Computed values

Within r²SCAN, Cs2AgBiBr6 double perovskite is found to have a cell volume per atom of 36.5 Å³/atom.

Al2S3 [Cmc21, no. 36] was studied in rVV10, where its cell volume per atom equals 20.0 Å³/atom.